First-principles data

- NaAgGa2Te4 (I-4): DFT-r2SCAN bulk modulus K 36 GPa